{"compound": "La2Au8InAg", "space_group": "P-4m2", "system": "2 + 2 superlattice", "method": "HSE06 hybrid DFT", "energy of formation [eV/atom]": -0.51}
{"compound": "NbIn", "space_group": "R-3m", "method": "DFT (PBEsol)", "energy of formation [eV/atom]": 0.24}
{"compound": "Hf4RuRh3", "space_group": "Amm2", "method": "r2SCAN+D3(BJ)", "energy of formation [eV/atom]": -0.90}
{"compound": "Mg4La6GaSn", "space_group": "Cmmm", "system": "1 + 1 superlattice", "method": "DFT (PBEsol)", "density of states within about 0.4 eV of the Fermi level [states/eV per atom]": 0.879}
{"compound": "HgGeBiSb", "space_group": "P-4", "system": "2 + 2 superlattice", "method": "DFT (PBEsol)", "theoretical band gap [eV]": 0.00}
{"compound": "ScAlN2", "space_group": "Pmc21", "method": "TASK", "mean electron mass [m_e]": 0.67}
{"compound": "Sc4Ag2MgCu", "space_group": "Amm2", "system": "1 + 1 superlattice", "method": "r2SCAN meta-GGA", "mean distance from Cu to its 14 nearest neighbours [Å]": 3.166}
{"compound": "GeZrO3", "space_group": "R3m", "method": "DFT (PBEsol)", "energy of formation [eV/atom]": -2.52}
{"compound": "Cd3Zn3S2Te4", "space_group": "Pm", "method": "DFT (PBEsol)", "remark": "doubtful: the gap is so narrow that the bands may be inverted", "hole mass (harmonic mean over directions) [m_e]": 0.151}
{"compound": "NpGa2", "space_group": "P6/mmm", "method": "DFT (PBEsol)", "energy of formation [eV/atom]": -0.08}
{"compound": "AgCuIn2", "space_group": "P-6m2", "method": "MACE-MPA-0 (machine-learned potential)", "volume [Å³/atom]": 20.0}
{"compound": "V2Ru3Ir3", "space_group": "R-3m", "system": "1 + 1 superlattice", "method": "MACE-MPA-0 (machine-learned potential)", "volume [Å³/atom]": 14.0}
{"compound": "HfZrFeNi", "space_group": "Amm2", "method": "DFT (PBEsol)", "volume [Å³/atom]": 15.7}
{"compound": "Mn2NiPdAl4", "space_group": "Pmmm", "system": "2 + 2 superlattice", "method": "MACE-MPA-0 (machine-learned potential)", "energy of formation [eV/atom]": -0.53}
{"compound": "PdPt2NiSiGe", "space_group": "P3m1", "system": "1 + 1 superlattice", "method": "vdW-DF-C09", "density of states within about 0.4 eV of the Fermi level [states/eV per atom]": 0.333}
{"compound": "LaRhBC", "space_group": "P4/nmm", "method": "DFT (PBEsol)", "density of states within about 0.4 eV of the Fermi level [states/eV per atom]": 0.644}